Q: What does DFT (r2SCAN) give for a nanosheet of MgSn$_2$GeO$_4$?
A: The formation energy is -1.54 eV per atom.

Q: What does PET-OMAD-S (machine-learned potential) give for the (11$\bar{2}$0) face of TiNbC [P3m1] (6.1 Å slab)?
A: The E$_{surf}$ is 3.00 J m⁻².

Q: What does PBE+D3(BJ) give for MoSSe [Cm]?
A: The unit-cell edge length a is 12.58 Å, the lattice parameter b is 3.217 Å, the lattice parameter c is 5.568 Å, the calculated density is 6.181 g/cc, the nearest-neighbor distance averaged over all atoms is 2.439 Å and the angle β between the conventional lattice vectors a and c is 99.20 degrees.

Q: What does SevenNet-0 (machine-learned potential) give for the (100) face of PdNiGeSi [Pmn2$_1$] (3.4 Å slab)?
A: The E$_{surf}$ is 0.92 J m⁻².

Task: estimate the DFT-PBEsol result for the (10$\bar{1}$0) face of Sc$_2$InN$_3$ [P$\bar{3}$m1] (8.4 Å slab).
Answer: E$_{surf}$ 2.91 J m⁻²

Task: estimate the DFT-PBEsol result for the (001) face of GeSiO$_4$ [P2$_1$] (7.0 Å slab).
Answer: nearest-neighbor distance averaged over all atoms 1.627 Å, distance between the top and bottom atomic planes of the slab 6.555 Å and minimum nearest-neighbour distance 1.621 Å

Task: estimate the DFT-PBE result for neutral Mg on the Si site (Mg$_{\mathrm{Si}}$) in Mg$_2$GeSiO$_6$ [R3] (40-atom supercell).
Answer: avg. 1NN radial relaxation around the defect (+ outward, − inward) 0.209 Å and maximum host-atom displacement Δr$_{max}$ 0.263 Å

Task: estimate the PET-MAD-S 1.6 (machine-learned potential) result for a neutral C vacancy (site 1 of 3) in GeSi3C3Sn [P3m1] (under -1.5% of biaxial strain in the (0001) plane (on the ordered crystal's own axes), 32-atom cell, from the pure elements).
Answer: defect formation enthalpy ΔH$_f$ 0.02 eV

Q: What does DFT-PBE give for a (110)-oriented K4PtNiH4 surface [P4/mmm, #123] (8.5 Å thick)?
A: The computed band-gap energy is 0.16 eV.

Q: What does DFT-PBE give for a thin film exposing the (100) face of CaN$_2$ (approximately 9 Å thick, with Ba on the outermost Ca sites)?
A: The work function is 1.70 eV.

Q: What does r2SCAN+rVV10 give for a nanosheet of Ge$_2$Sb$_2$S$_5$ [P$\bar{3}$m1] (1-layer-thick film)?
A: The formation energy is -0.25 eV per atom.

Q: What does DFT (LDA) give for the (11$\bar{2}$0) face of TiSiC$_2$ [R3m] (7.9 Å slab)?
A: The EA is 3.60 eV.

Task: estimate the DFT-PBEsol result for Hg2InGa3Se8 [C2].
Answer: reciprocal of the direction-averaged inverse hole effective mass 0.208 m_e and energy of mixing ΔE$_{mix}$ (reference states: HgIn$_2$Se$_4$ and HgGa$_2$Se$_4$, both in space group I$\bar{4}$) 4.565 meV per atom

Task: estimate the DFT-PBE result for CdZnO$_2$ [Cmmm].
Answer: calculated density 5.698 g/cc, nearest-neighbor distance averaged over all atoms 2.052 Å, unit-cell edge length a 8.067 Å, lattice parameter b 8.848 Å, lattice parameter c 3.427 Å and mean bond length at the Cd site for 4-fold coordination 2.226 Å

Q: What does RPBE give for In$_4$GaAlN$_6$ [P3m1]?
A: The computed largest E$_g$ near the Fermi energy is 0.436 eV and the computed HOMO-LUMO gap is 0.436 eV.

Task: estimate the DFT-PBE result for HfNb3O8 [C222].
Answer: formation energy -2.70 eV per atom

Task: estimate the vdW-DF result for a (0001) film of Ni2In3 (about 10 Å thick, with Al for the outermost In).
Answer: work function 4.19 eV

Q: What does DFT (r2SCAN) give for S substituting for F (S$_{\mathrm{F}}$) in rutile MgF$_2$ [P4$_2$/mnm] (1 out of 16)?
A: The total spin moment per cell is 1 μB and the largest on-site spin moment is 0.532 μB.

Task: estimate the DFT-PBEsol result for a neutral Ag vacancy in Au2Ag [Immm] (27-atom cell).
Answer: D(E) averaged from about 0.4 eV below to about 0.4 eV above E$_F$ 0.247 states/eV per atom

Q: What does PET-MAD-S 1.6 (machine-learned potential) give for the (010) face of InGaAlBSb$_4$ [Cm] (10.7 Å slab)?
A: The E$_{surf}$ is 0.42 J m⁻².

Task: estimate the DFT-PBEsol result for the (110) face of B3 AlAs (10.1 Å slab) (remark: doubtful: it includes the strain energy of another functional's geometry).
Answer: E$_{surf}$ 0.82 J m⁻²

Task: estimate the HSE06@PBE result for HfPtSe$_4$ [C2/m].
Answer: computed band-gap energy 0.67 eV

Q: What does WC give for a neutral Cu interstitial in MgZn3S4 [P3m1] (32-atom cell, from the pure elements) (remark: doubtful: it includes the strain energy of another functional's geometry)?
A: The defect formation enthalpy ΔH$_f$ is 2.47 eV.

Task: estimate the DFT-PBE result for the (110) face of TiRuNiAl [P4mm] (6.4 Å slab) (remark: doubtful: it includes the strain energy of another functional's geometry).
Answer: E$_{surf}$ 1.88 J m⁻²

Q: What does HSE06@PBE give for the (11$\bar{2}$0) face of PbSbAsO$_6$ [P312] (5.2 Å slab)?
A: The computed band-gap energy is 4.40 eV.

Task: estimate the DFT-PBE result for Ge$_3$Si [Cm].
Answer: volume 22.9 Å^3/atom

Task: estimate the DFT-PBE result for the (110) face of AuCdSb [F$\bar{4}$3m] (9.4 Å slab).
Answer: D(E) averaged from about 0.2 eV below to about 0.2 eV above E$_F$ 0.325 states/eV per atom

Task: estimate the r2SCAN+rVV10 result for I substituting for S (next to 3 Ta) in TaMoS2Se2 [P3m1] (1 in 8) (remark: doubtful: it includes the strain energy of another functional's geometry).
Answer: energy of substitution 0.55 eV

Q: What does DFT (r2SCAN) give for MgCd2C3N6 [C2/m]?
A: The computed band-gap energy is 2.86 eV.

Task: estimate the DFT-PBEsol result for CoNiAl$_2$ [P2$_1$].
Answer: unit-cell edge length a 4.572 Å, lattice parameter b 4.567 Å, lattice parameter c 4.577 Å, calculated density 5.962 g/cc, nearest-neighbor distance averaged over all atoms 2.383 Å and angle β between the conventional lattice vectors a and c 90.24 degrees

Task: estimate the PET-OMAD-S (machine-learned potential) result for HgZnSeTe [R3m].
Answer: K$_0$ 47 GPa

Q: What does PW91 give for the (111) face of NiSi$_2$ [Fm$\bar{3}$m] (15.6 Å slab) (remark: doubtful: it includes the strain energy of another functional's geometry)?
A: The E$_{surf}$ is 0.96 J m⁻².